the aqueous oxidation of the Si-H bond of SiH(SiH3)(OH)-H (a cluster model of silicon) by peracetic acid (3 further explicit waters, etchant at 1 mol/L, multistep oxidation) was studied in LC-ωPBE-D3(BJ)/SMD//B3LYP-D4 (remark: this method missed its lab check), where its largest free energy barrier at 25 °C measured from the reactants or any preceding minimum equals 114.3 kJ/mol and its common logarithm of the transition-state theory (TST) rate per bond per second in 1 molar etchant at 25 °C equals -7.2.
NH$_{4}$⁺-assisted In–O cleavage by aqueous HF$_{2}$⁻ in the In(OH)$_{2}$(H$_{2}$O)-OIn(OH)$_{2}$(H$_{2}$O) model of In$_{2}$O$_{3}$ (3 further explicit waters, etchant at 1 mol/L, its parts already together, a path on which the metal first binds the new group) was studied in LC-ωPBE-D3(BJ)/SMD//B3LYP-D4 (remark: this method missed its lab check; the metal has fewer neighbors than in many solids, so may react far more easily than its film; the metal may hold too few waters; ωB97M-V's barriers on metals are below measured ones; forms with a further bridge, which can be much lower, were left out), where its Δ‡G at 25 °C (greatest increase from the reactants or any preceding local minimum, counting those off the path) equals 54.9 kJ/mol and its log10 of the reaction rate per bond in 1/s from the Eyring equation at 25 °C with the preassociated etchant complex at 1 M equals 3.2.
the aqueous oxidation of the Si-Si bond of Si(OSiH3)(SiH3)2-SiH3 (a cluster model of silicon under its native oxide) by HO2⁻ (3 further explicit waters, etchant at 1 mol/L, an alternative to the lowest path found, multistep oxidation) was studied in ωB97M-V/C-PCM//B3LYP-D4 (remark: this method missed its lab check), where its largest free energy barrier at 25 °C measured from the reactants or any preceding minimum equals 25.1 kJ/mol.
H$_{3}$PO$_{4}$-induced Si–C bond scission in Si(OSiH$_{3}$)$_{2}$(OH)–CH$_{3}$ (low-k OSG cluster model) in water (3 further explicit waters, etchant at 1 mol/L, direct path with no adduct) was studied in ωB97M-V/C-PCM//B3LYP-D4 (remark: this method missed its lab check), where its largest free energy barrier at 25 °C measured from the reactants or any preceding minimum equals 194.3 kJ/mol and its common logarithm of the transition-state theory (TST) rate per bond per second in 1 molar etchant at 25 °C equals -21.2.
Within ωB97M-V/C-PCM//B3LYP-D4, Si–N bond cleavage in Si(NH$_{2}$)$_{3}$-N(CH$_{3}$)SiH$_{3}$ (a cluster model of SiCN) by H$_{3}$PO$_{4}$ in aqueous solution (3 further explicit waters, etchant at 1 mol/L, associative path) (remark: this method missed its lab check; probably overstates the barrier, as another protonated group would leave first; ωB97M-V's Si-N barriers are far below those from measured etch rates) is found to have a Δ‡G at 25 °C (greatest increase from the reactants or any preceding local minimum, counting those off the path) of 62.4 kJ/mol.
Within r²SCAN-D4/SMD//B3LYP-D4, the aqueous cleavage of the In-O bond of [In(OH)3-OSi(OH)3]⁻ (a cluster model of a silicate of In) by H2O2 (keeping its O-O bond) (3 further explicit waters, etchant at 1 mol/L, an alternative to the lowest path found, a path on which the metal first binds the new group) (remark: this method missed its lab check; the metal has fewer neighbors than in many solids, so may react far more easily than its film; the metal may hold too few waters; ωB97M-V's barriers on metals are below measured ones; forms with a further bridge, which can be much lower, were left out) is found to have a largest free energy barrier at 25 °C measured from the reactants or any preceding minimum of 27.1 kJ/mol.
Within ωB97M-V/SMD//B3LYP-D4, the aqueous cleavage of the In-N bond of InCl2(H2O)-NHIn(OH)2(H2O) (a cluster model of InN) by HF (3 further explicit waters, etchant at 1 mol/L, a path on which the metal first binds the new group) (remark: this method missed its lab check; the metal has fewer neighbors than in many solids, so may react far more easily than its film; the metal may hold too few waters; ωB97M-V's barriers on metals are below measured ones; forms with a further bridge, which can be much lower, were left out) is found to have a largest free energy barrier at 25 °C measured from the reactants or any preceding minimum of 56.9 kJ/mol and a common logarithm of the transition-state theory (TST) rate per bond per second in 1 molar etchant at 25 °C of 2.8.
Within ωB97M-V/SMD//B3LYP-D4, Al-N bond oxidation in an aqueous medium with H2O2 as the oxidizing agent (AlN represented by an AlCl2(H2O)-NH2 cluster) (with 3 extra water molecules treated explicitly, 1 mol L⁻¹ etchant, oxidation via a multistep mechanism) (remark: this method missed its lab check; B3LYP-D4 and ωB97M-V disagree, so the saddle may be misplaced; probably too high, as this functional overestimates saddles with a long O-O bond; the metal has fewer neighbors than in many solids, so may react far more easily than its film; the metal may hold too few waters; ωB97M-V's barriers on metals are below measured ones) is found to have a largest free energy barrier at 25 °C measured from the reactants or any preceding minimum of 164.7 kJ/mol and a common logarithm of the transition-state theory (TST) rate per bond per second in 1 molar etchant at 25 °C of -16.1.
the aqueous oxidation of the Si-H bond of Si(SiH3)2(OH)-H (a cluster model of silicon) by H2O2 with F⁻ (3 further explicit waters, etchant at 1 mol/L, its parts already together, an alternative to the lowest path found, multistep oxidation) was studied in r²SCAN-D4/SMD//B3LYP-D4 (remark: this method missed its lab check), where its largest free energy barrier at 25 °C measured from the reactants or any preceding minimum equals 53.7 kJ/mol.
Si–N bond cleavage in the silicon nitride cluster model Si(OH)F$_{2}$-NHSiH$_{3}$ by F⁻ with NH$_{4}$⁺ in aqueous solution (3 further explicit waters, etchant at 1 mol/L, its parts already together, associative path) was studied in LC-ωPBE-D3(BJ)/SMD//B3LYP-D4 (remark: this method missed its lab check; ωB97M-V's Si-N barriers are far below those from measured etch rates), where its largest free energy barrier at 25 °C measured from the reactants or any preceding minimum equals 43.6 kJ/mol and its log10 of the reaction rate per bond in 1/s from the Eyring equation at 25 °C with the preassociated etchant complex at 1 M equals 5.1.
Within ωB97M-V/SMD//B3LYP-D4, the aqueous cleavage of the Si-N bond of Si(OH)3-N(CH3)SiH3 (a cluster model of SiCN) by HF with H3O⁺ (3 further explicit waters, etchant at 1 mol/L, its parts already together, associative path) (remark: this method missed its lab check; ωB97M-V's Si-N barriers are far below those from measured etch rates) is found to have a largest free energy barrier at 25 °C measured from the reactants or any preceding minimum of 22.6 kJ/mol and a log10 of the reaction rate per bond in 1/s from the Eyring equation at 25 °C with the preassociated etchant complex at 1 M of 8.8.
HF-assisted B–F bond hydrolysis in aqueous [BF$_{3}$-F]⁻ (3 further explicit waters, etchant at 1 mol/L, an alternative to the lowest path found, dissociative path) was studied in LC-ωPBE-D3(BJ)/SMD//B3LYP-D4 (remark: this method missed its lab check; rough, as a constrained structure stands in for a saddle), where its largest free energy barrier at 25 °C measured from the reactants or any preceding minimum equals 156.7 kJ/mol.
Within ωB97M-V/C-PCM//B3LYP-D4, the Hf–O bond-breaking reaction between HF$_{2}$⁻ and HfF$_{3}$-OSi(OH)$_{3}$ (hafnium silicate in the cluster approximation) under aqueous conditions (3 further explicit waters, etchant at 1 mol/L, a path on which the metal first binds the new group) (remark: this method missed its lab check; the metal has fewer neighbors than in many solids, so may react far more easily than its film; the metal may hold too few waters; ωB97M-V's barriers on metals are below measured ones; forms with a further bridge, which can be much lower, were left out) is found to have a largest free energy barrier at 25 °C measured from the reactants or any preceding minimum of 40.4 kJ/mol and a common logarithm of the transition-state theory (TST) rate per bond per second in 1 molar etchant at 25 °C of 5.7.
the SiH(SiH$_{3}$)(OH)-SiH$_{3}$ silicon model cluster with its Si-Si bond oxidized by H$_{2}$O$_{2}$ + F⁻ in aqueous solution (3 further explicit waters, etchant at 1 mol/L, its parts already together, multistep oxidation) was studied in PBE0-D3(BJ)/SMD//B3LYP-D4 (remark: this method missed its lab check), where its largest free energy barrier at 25 °C measured from the reactants or any preceding minimum equals 63.4 kJ/mol and its log10 of the reaction rate per bond in 1/s from the Eyring equation at 25 °C with the preassociated etchant complex at 1 M equals 1.7.
the aqueous cleavage of the Si-Si bond of SiH(SiH3)(OH)-SiH3 (a cluster model of silicon) by OH⁻ with N(CH3)4⁺ (3 further explicit waters, etchant at 1 mol/L, its parts already together, associative path) was studied in ωB97M-V/SMD//B3LYP-D4 (remark: this method missed its lab check), where its largest free energy barrier at 25 °C measured from the reactants or any preceding minimum equals 53.0 kJ/mol and its log10 of the reaction rate per bond in 1/s from the Eyring equation at 25 °C with the preassociated etchant complex at 1 M equals 3.5.
Within ωB97M-V/SMD//B3LYP-D4, aqueous-phase scission of the gallium–nitrogen bond in Ga(NH$_{2}$)$_{2}$(NH$_{3}$)-NHGa(NH$_{2}$)$_{2}$(NH$_{3}$) (a molecular model for GaN) by the HF$_{2}$⁻ ion (3 further explicit waters, etchant at 1 mol/L, a path on which the metal first binds the new group) (remark: this method missed its lab check; the metal has fewer neighbors than in many solids, so may react far more easily than its film; the metal may hold too few waters; ωB97M-V's barriers on metals are below measured ones; forms with a further bridge, which can be much lower, were left out) is found to have a largest free energy barrier at 25 °C measured from the reactants or any preceding minimum of 52.5 kJ/mol and a common logarithm of the transition-state theory (TST) rate per bond per second in 1 molar etchant at 25 °C of 3.6.